{"formula": "bare monoclinic HfO2(-111)", "case": "reaction ZrCl4 → ZrCl3* + Cl* (dissociative adsorption), 1.31 nm² cell", "xc": "HSE06-D3(BJ)//r2SCAN+rVV10", "remark": "r2SCAN+rVV10 missed its lab check on barriers", "activation barrier (from the adsorbed state) [eV]": 0.47, "transition-state energy (relative to the separated reactants) [eV]": -3.29, "reverse barrier [eV]": 0.17}
{"formula": "dangling bond on a silicon atom with two Si and one O nearest neighbors, in the vicinity of the interface of the Si(001)/SiO2/HfO2 stack", "case": "0.6 Å into the Si from interface 1, the upper (001) face of Si against SiO2, total charge 0, reaction: Si-F + H2O → Si-OH + HF", "xc": "RPBE", "remark": "one path at one site in one model; not checked against measurements", "energy of the initial state relative to the neutral passivated site alone and H2O in the gas [eV]": 1.81, "energy of the transition state relative to the neutral passivated site alone and H2O in the gas [eV]": 2.89, "energy of the final state relative to the neutral passivated site alone and H2O in the gas [eV]": -0.01}
{"formula": "gas-phase reaction HfCl3(OMe) → HfHCl3 + HCHO", "xc": "r2SCAN-D4//PBE0-D3(BJ)", "remark": "not checked against measurements; the saddle lies below the separated products", "activation enthalpy at 298 K (one step) [kJ/mol]": 256.4}
{"formula": "CHC* → C2* + H* on Al/Sc-terminated Al3Sc(111)", "xc": "RPBE//rev-vdW-DF2", "remark": "the surface itself rearranges", "activation barrier from the adsorbed reactant [eV]": 0.99}
{"formula": "bare Cu(111)", "case": "1,2-ethanedithiol adsorbed, 0.88 nm² cell", "xc": "rev-vdW-DF2//r2SCAN+rVV10", "remark": "this method missed its lab check on desorption", "molecular adsorption energy (negative if bound) [eV]": -0.94}
{"formula": "8-formula-unit perovskite BaTiO3 cell containing 2 La in place of Ba and 1 vacant Ba site", "case": "lowest arrangement found, stress-free, space group Cm, pseudocubic axes a ≤ b ≤ c", "xc": "PBEsol", "remark": "the same calculation in PBEsol on the r2SCAN+rVV10 structure missed its lab check", "optical permittivity along a": 6.28, "optical permittivity along b": 6.31, "optical permittivity along c": 6.31}
{"formula": "gas-phase ion-pair formation e⁻ + tBuSH → (CH3)2CSH⁺ + CH3⁻ + e⁻", "case": "parent molecule: tert-butanethiol", "xc": "ωB97M-V//ωB97X-D3(BJ)", "remark": "not checked against measurements", "thermochemical threshold energy at 0 K [eV]": 9.83}
{"formula": "a free-standing (100) film of 8 cation layers cut from tetragonal (P42/nmc) ZrO2", "case": "indexed on a 3.6 × 3.6 × 5.2 Å cell, with 1 × (3 O replaced by 2 N) on each face per 37 Å² cell", "xc": "one-shot HSE06 on r2SCAN+rVV10 orbitals and geometries", "remark": "not checked against measurements", "energy of the crystal that it was cut from relative to the bulk monoclinic (P21/c) phase [meV per cation]": 96.6}
{"formula": "magnesium monoxide (MgO)", "case": "Sc on the Mg site (ScMg), charge +1", "xc": "PBEsol", "on-site force constant of Sc (in any direction) [eV/Å²]": 19.4}
{"formula": "wz-ZnO with a cation-site Cd concentration of 25%", "case": "stress-free, one quasi-random Zn36Cd12O48 cell, uniform polarization reversal through the layered hexagonal structure", "xc": "LDA", "remark": "the same calculation in r2SCAN+rVV10 missed its lab check; real films switch at far lower fields", "intrinsic coercive field from the path's steepest slope (forward) [MV/cm]": 17.4, "intrinsic coercive field from the path's steepest slope (backward) [MV/cm]": 17.3}
{"formula": "single In atom on freestanding pristine monolayer 1H-MoS2", "xc": "rev-vdW-DF2 on r2SCAN+rVV10 geometries", "remark": "not checked against measurements", "barrier to pass through the sheet from where it lands [eV]": 6.95}
{"formula": "the reaction IrF2* → IrF* + F* on Ir(211)", "xc": "optB88-vdW//rev-vdW-DF2", "remark": "the same calculation in rev-vdW-DF2 missed its lab check; no saddle was found on the path", "energy of the proposed path's top above the adsorbed reactant [eV]": 0.05}
{"formula": "Rh_i in amorphous SiO2", "case": "charge +1, mean over cells", "xc": "PBEsol on r2SCAN geometries", "remark": "the same calculation in r2SCAN missed its lab check; a learned potential made the glass", "barrier to migrate 10 Å from its lowest site [eV]": 0.72}
{"formula": "Ce-doped t-HfO2 (P42/nmc, 6.25% Ce on cation sites)", "case": "clamped to the polar phase's (111) plane at +1% biaxial strain, in its own lowest orientation, one quasi-random Hf30Ce2O64 cell", "xc": "r2SCAN+rVV10", "remark": "this method missed its lab check; the tetragonal cell is distorted, and is tetragonal only on average", "energy relative to the polar Pca21 film [meV per formula unit]": 61.3}
{"formula": "H–Pd pair (neutral atoms, isolated)", "case": "lowest electronic state found, classical scattering by the repulsive part of the potential, by centre-of-mass energy", "xc": "scalar-relativistic Hartree-Fock", "remark": "not checked against measurements", "momentum-transfer cross section (at 100 eV) [Å²]": 1.02, "momentum-transfer cross section (at 300 eV) [Å²]": 0.510, "momentum-transfer cross section (at 1000 eV) [Å²]": 0.185, "momentum-transfer cross section (at 3000 eV) [Å²]": 0.0588}
{"formula": "gas-phase reaction [MoEt5]2 → 2 MoEt5", "xc": "r2SCAN-D4//PBE0-D3(BJ)", "remark": "not checked against measurements; a ground state's spin is unsure; the dimer is a loose pair", "dissociation enthalpy at 298 K [kJ/mol]": 19.6}
{"formula": "Ge at the bcc Mo Σ17 (530)[001] symmetric tilt grain boundary", "case": "most stable site, one solute atom per 0.87 nm²", "xc": "r2SCAN", "shortest Ge-Mo distance from the solute [Å]": 2.48, "Bader charge of the Ge solute [e]": -0.67, "Voronoi volume of the Ge solute [Å³]": 16.0}
{"formula": "methylated amorphous SiO2 (a model of SiOCH), with 2.8 Si-CH3 and 1.4 OH per nm²", "case": "reaction Hthd → thd* + H* (by O-H scission, opening one of the surface's Si-O bonds; Hthd = 2,2,6,6-tetramethyl-3,5-heptanedione (enol)), 1.45 nm² cell", "xc": "rev-vdW-DF2//r2SCAN+rVV10", "remark": "r2SCAN+rVV10 missed its lab check on barriers; one patch of a glass that a learned potential made; the slab may have a lower form", "activation barrier (from the adsorbed state) [eV]": 1.89, "transition-state energy (relative to the separated reactants) [eV]": 0.89}
{"formula": "bare (0001) face of beta-Si3N4", "case": "O atom (in O2; bonded to O, and to N of the surface) of reacted O3 (split into O (on Si) and O2 (on N and Si)), coverage 0.67 per nm²", "xc": "r2SCAN ΔSCF on r2SCAN+rVV10 geometries", "remark": "its lab check passed, but had no case like this; the surface is metastable, as it has a lower form; other products may be lower; less sure, as electrons probably drifted into a level that the hole pulls down", "core-level O 1s binding energy (from the vacuum level of the adsorbate-free surface, calibrated to one measured line) [eV]": 538.72}
{"formula": "elementary step AlHF* → AlF* + H* on the Al-terminated (110) surface of γ-TiAl", "xc": "optB88-vdW//rev-vdW-DF2", "remark": "this method puts whole depositions too far uphill", "reaction energy (each species adsorbed separately) [eV]": -0.33}
{"formula": "H-passivated Si(100)-2×1 surface made up of H–Si–Si–H dimers", "case": "cell's unreacted Si-H bonds (7, held in place) around the step Si-H* + HfCl4 → Si-Cl* + HfHCl3, 1.2 nm² cell", "xc": "PBEsol Born charges", "remark": "not checked against measurements; the product may have lower forms; rough, from few k-points", "summed infrared intensity of their stretches (after the step, field normal to the surface) [km/mol]": 75}
{"formula": "TS1 for Y–O bond cleavage in Y(OH)F(H2O)-OY(OH)2(H2O) (Y2O3 cluster model) by aqueous HF2⁻", "case": "3 further explicit waters, etchant at 1 mol/L, a path on which the metal first binds the new group; at this point: Y-F forms", "xc": "B3LYP-D4/C-PCM", "Y-O distance (bond to the leaving group) [Å]": 2.307, "magnitude of the imaginary frequency [cm-1]": 106, "Y-F distance (forming bond) [Å]": 3.009, "angle between the forming bond and the bond to the leaving group [degrees]": 73}
{"formula": "non-polar orthorhombic (Pbcn) HfO2 with Sc on 6.25% of the cation sites, compensating vacancies on 1.56% of the O sites and uncompensated vacancies on 3.12% of the O sites", "case": "stress-free, one quasi-random Hf30Sc2O61 cell", "xc": "HSE06 on r2SCAN+rVV10 geometries", "remark": "not checked against measurements", "energy relative to the polar Pca21 phase [meV per formula unit]": 34.5}
{"formula": "a-InGaZnO4 cooled at a rate of 270 × 10¹² K/s", "case": "H atom (neighbours In at 1.88 Å (which has 4 O), In at 2.07 Å (3 O); nearest O at 2.62 and 2.68 Å) at an O vacancy holding one H (charge -1; as H on metal; the missing O was bonded to 2 In and 1 Zn; nearest metals In at 1.9 Å, In at 2.0 Å, In at 2.6 Å, Ga at 3.2 Å and Ga at 3.3 Å)", "xc": "r2SCAN", "remark": "such values missed their lab check, which had only other elements; a learned potential made the glass; metals trap two of the electrons, and in HSE06 such forms are almost never as stable as charge +1; includes a lasting rearrangement of the glass", "quadrupole coupling C_Q of ²H [MHz]": 0.052, "field-gradient asymmetry η": 0.22}